DFT results

Within r2SCAN+rVV10, Sc6Os7Al16 in Fm-3m is found to have a bulk elastic modulus of 154 GPa.
Within r2SCAN+rVV10, A15 Nb3Au is found to have a bulk elastic modulus of 196 GPa.